| formula | case | functional | remark | initial-state O 1s core-level binding energy shift relative to the O average in the defect-free film [eV] | initial-state oxygen 1s core-electron binding energy minus that of the same atom without the defect [eV] |
|---|---|---|---|---|---|
| a-InZnO (In:Zn = 1:2) | O atom (bonded to 1 In and 3 Zn; 2.62 Å from the defect) at an O vacancy (charge 0; the missing O was bonded to 1 In and 3 Zn; nearest metals Zn at 1.5 Å, Zn at 1.7 Å, Zn at 1.8 Å, In at 2.8 Å and In at 2.9 Å) | r²SCAN | not checked against measurements; a learned potential made the glass; with the core hole its sign may differ | 0.19 | 0.09 |
| non-crystalline In–Ga–Zn oxide with [In]:[Ga]:[Zn] = 3:2:1 | O atom (bonded to 1 In, 1 Ga and 2 Zn; 2.81 Å from the defect) at an O vacancy with one H 2.8 Å away (charge -1; as H on metal; the missing O was bonded to 4 In; the metals nearest to the vacant site are In at 1.7 Å, In at 2.0 Å, In at 2.2 Å, In at 2.4 Å and Ga at 3.4 Å) | r²SCAN | not checked against measurements; a learned potential made the glass; it may ionize in a larger cell; metals trap two of the electrons, and in HSE06 such forms are almost never as stable as charge +1; without the cell's charged background, about 0.2 eV higher per unit of positive charge; with the core hole its sign may differ | -0.12 | -0.33 |
| amorphous Ga-Zn oxide (Ga:Zn = 1:2) | O atom (bonded to 1 Ga and 2 Zn; 3.94 Å from the defect) at an O vacancy (charge +2; the missing O was bonded to 1 Ga and 2 Zn; nearest metals Zn at 2.4 Å, Ga at 2.4 Å, Zn at 3.0 Å, Zn at 3.2 Å and Zn at 3.5 Å) | r²SCAN | not checked against measurements; a learned potential made the glass; without the cell's charged background, about 0.2 eV higher per unit of positive charge; with the core hole its sign may differ | -0.73 | -0.27 |
| amorphous In-Zn oxide (In:Zn = 2:1) | O atom (bonded to 4 In; 3.57 Å from the defect) at an O vacancy holding one H (charge +1; as H on metal; the missing O was bonded to 4 In; nearest metals In at 1.9 Å, In at 2.4 Å, In at 2.4 Å, In at 2.8 Å and Zn at 3.5 Å) | r²SCAN | not checked against measurements; a learned potential made the glass; without the cell's charged background, about 0.2 eV higher per unit of positive charge; with the core hole its sign may differ | 0.08 | -0.01 |